Simulation summary

| compound | case | method | remark | binding energy of 2 F atoms relative to separate interstitials 4.7 Å into amorphous HfO2 (positive if bound), Fermi level at the amorphous HfO2 valence-band edge [eV] | binding energy of 2 F atoms relative to separate interstitials 4.7 Å into amorphous HfO2 (positive if bound), Fermi level in the middle of the amorphous HfO2 band gap [eV] |
|---|---|---|---|---|---|
| an O vacancy with added 2 F near the interface of amorphous HfO2 on amorphous SiO2 | 5.5 Å into the amorphous HfO2 from interface 1 | DFT-HSE06 | one site in one model; a lower structure may be missing; not checked against measurements | 2.34 | 2.34 |